Simulation summary

r²SCAN ΔSCF run on monoclinic ZrO2 in P21/c, Al on Zr's site next to Hf on Zr's site, charge -1, atom: Al with 6 O at 1.86 to 2.13 Å, part of the defect (remark: such values missed their lab check, which had only other elements) finished: Al 2p core-level binding energy shift relative to substitutional Al on the Zr site in charge state -1 = 0.01 eV, initial-state contribution to the Al 2p core-level shift relative to substitutional Al on the Zr site in charge state -1 = 0.01 eV, final-state relaxation contribution to the Al 2p BE shift (reference: Al on the Zr sublattice at charge -1) = 0.00 eV
r²SCAN ΔSCF on HSE06 geometries run on Al₂O₃-covered GaN(0001), Al atom (bonded to 5 O at 1.82 to 2.05 Å; 2.2 Å from the defect's centre; 2.1 Å into the amorphous Al2O3 from the interface at the Ga face (0001) of GaN) at an O vacancy (charge 0; 1.1 Å into the amorphous Al2O3 from the interface at the Ga face (0001) of GaN) in a stack (remark: atoms' shifts narrowly missed their lab check; one small model of the interface; the glass has partly ordered; the frozen core made Al's shifts 12% off in test molecules) finished: Al 2p binding energy shift relative to the average inside the defect-free amorphous Al₂O₃ = 0.07 eV
r²SCAN ΔSCF on HSE06 geometries run on Al2O3 on As-terminated In0.5Ga0.5As(001), Al atom (bonded to 1 F at 1.77 Å, 4 O at 1.94 to 2.29 Å and 1 As at 2.58 Å; bonded to the added F; 1.3 Å into the amorphous Al2O3 from the interface) at an As dangling bond (backed by one Al, one Ga and one In) with added F (charge -2; 0.1 Å into the In0.5Ga0.5As from the interface) in a stack (remark: atoms' shifts narrowly missed their lab check; one small model of the interface; the alloy is an ordered stand-in; the passivant doesn't stay bonded at the defect; the defect has rebonded away from its first site; the frozen core made Al's shifts 12% off in test molecules) finished: change in the same atom's Al 2p binding energy on introducing the defect = -0.66 eV
HSE06 ΔSCF on r²SCAN geometries run on cubic diamond (carbon), Al on a lattice site next to Be on a lattice site (AlC–BeC), charge -1, atom: Al with 6 C at 1.86 to 2.25 Å and 1 Be at 1.96 Å, part of the defect (remark: such values missed their lab check, which had only other elements; one k-point can split like atoms by about 0.3 eV) finished: Al 2p core-level binding energy shift relative to substitutional Al on the C site in charge state -1 = 1.42 eV
r²SCAN ΔSCF on HSE06 geometries run on fully strained Al₀.₂₅Ga₀.₇₅N on (0001) GaN, Al atom (bonded to 1 H at 1.76 Å and 4 N at 1.93 to 2.00 Å; bonded to the added H; 1.6 Å into the Al0.25Ga0.75N from the interface at the Ga face (0001) of GaN) at interstitial H (charge -1; 2.3 Å into the Al0.25Ga0.75N from the interface at the Ga face (0001) of GaN) in a stack (remark: atoms' shifts narrowly missed their lab check; one small model of the interface; the alloy is an ordered stand-in; the frozen core made Al's shifts 12% off in test molecules) finished: change in the same atom's Al 2p binding energy on introducing the defect = -0.63 eV
r²SCAN ΔSCF run on rhombohedral LAO, Sb substituting for Al (SbAl), charge +2, atom: Al with 6 O at 1.87 to 1.93 Å, 3.8 Å from the defect (remark: such values missed their lab check, which had only other elements) finished: Al 2p core-level shift (CLS) referenced to the ideal bulk crystal = 0.31 eV, Al 2p initial-state CLS vs. defect-free bulk = 0.31 eV, core-hole screening component of the aluminum 2p XPS chemical shift vs. the defect-free crystal = 0.00 eV
PBEsol ΔSCF on r²SCAN geometries run on monoclinic HfO₂(001) film with Ti₃AlC(001) top and bottom electrodes, Al atom (bonded to 1 O at 1.87 Å and 7 Ti at 2.74 to 3.10 Å; 3.2 Å from the defect's centre; in the electrode's outer plane) at La on Ti's site (0.5 Å outside the electrode's outer plane) in a stack (remark: atoms' shifts narrowly missed their lab check; one small model of the interface; atoms move off their sites; the stack's own moments are left out; the frozen core made Al's shifts 12% off in test molecules) finished: change in the same atom's Al 2p binding energy on introducing the defect = -0.23 eV, Al 2p binding-energy shift excluding final-state screening, vs. the same atom with no defect = -0.20 eV, ΔEB^final(Al 2p), screening term only, vs. the same atom without the defect = -0.03 eV
PBEsol ΔSCF on HSE06 geometries run on Al₂O₃ on (0001) 4H-SiC, Al atom (bonded to 3 O at 1.81 to 1.90 Å, 1 C at 2.01 Å and 1 F at 2.15 Å; bonded to the added F; 1.0 Å into the amorphous Al2O3 from the interface at the C face (000-1) of 4H-SiC) at a C dangling bond (backed by three Si) with added F (charge 0; 0.4 Å into the 4H-SiC from the interface at the C face (000-1) of 4H-SiC) in a stack (remark: atoms' shifts narrowly missed their lab check; one small model of the interface; includes a wider rearrangement of the stack; the frozen core made Al's shifts 12% off in test molecules) finished: Al 2p binding energy shift relative to the average inside the defect-free amorphous Al₂O₃ = -0.07 eV, Al 2p initial-state shift with respect to the average binding energy in the interior of the amorphous Al₂O₃ without the defect = 0.48 eV, final-state shift ΔEFS(Al 2p) vs. the mean line inside a-Al₂O₃ without the defect = -0.55 eV
HSE06 ΔSCF run on Si₃N₄/Al₀.₂₅Ga₀.₇₅N system (polar Al₀.₂₅Ga₀.₇₅N orientations), Al atom (bonded to 3 N at 1.76 to 1.89 Å; 2.2 Å from the defect's centre; 1.1 Å into the Al0.25Ga0.75N from the interface at the N face (000-1) of Al0.25Ga0.75N) at an N vacancy (charge +1; 3.3 Å into the Al0.25Ga0.75N from the interface at the N face (000-1) of Al0.25Ga0.75N) in a stack (remark: atoms' shifts narrowly missed their lab check; one small model of the interface; the frozen core made Al's shifts 12% off in test molecules) finished: ΔBE(Al 2p) vs. the interior average of defect-free Al₀.₂₅Ga₀.₇₅N = 1.01 eV
r²SCAN ΔSCF run on alpha-Al2O3 in R-3c, Re on Al's site, charge +4, atom: Al with 6 O at 1.76 to 2.20 Å, 2.9 Å from the defect (remark: such values missed their lab check, which had only other elements) finished: Al 2p core-level shift (CLS) referenced to the ideal bulk crystal = 2.05 eV, Al 2p initial-state CLS vs. defect-free bulk = 2.09 eV, core-hole screening component of the aluminum 2p XPS chemical shift vs. the defect-free crystal = -0.04 eV
HSE06 ΔSCF run on Al₂O₃ layer on the (001) surface of silicon, Al atom (bonded to 5 O at 1.82 to 1.92 Å; 1.9 Å from the defect's centre; 4.9 Å into the amorphous Al2O3 from the interface) at an O vacancy (charge +2; 4.3 Å into the amorphous Al2O3 from the interface) in a stack (remark: atoms' shifts narrowly missed their lab check; one small model of the interface; includes a wider rearrangement of the stack; an unsure alignment; the frozen core made Al's shifts 12% off in test molecules) finished: Al 2p binding energy shift relative to the average inside the defect-free amorphous Al₂O₃ = 0.38 eV
r²SCAN ΔSCF on HSE06 geometries run on amorphous Al2O3 on amorphous InGaZnO4, Al atom (bonded to 4 O at 1.74 to 2.15 Å and 1 S at 2.35 Å; bonded to the added S; 3.3 Å into the amorphous Al2O3 from the interface) at an O vacancy with added S (charge +2; 5.6 Å into the amorphous Al2O3 from the interface) in a stack (remark: atoms' shifts narrowly missed their lab check; one small model of the interface; includes a wider rearrangement of the stack; the frozen core made Al's shifts 12% off in test molecules) finished: change in the same atom's Al 2p binding energy on introducing the defect = 0.69 eV